When ordered RbI$_{0.5}$Cl$_{0.5}$ in No. 38 is calculated with DFT-PBEsol, the volume is 41.5 Å³ per atom. When AgAl$_3$ in No. 47 is calculated with DFT-PBEsol, the volume is 16.3 Å³ per atom. We ran WC on RuRh2Pt in I-4m2 (+1.5% uniaxial strain along [001]) and found that its volume is 14.0 Å³ per atom. When B3 BeSe is calculated with WC, the volume is 17.0 Å³ per atom.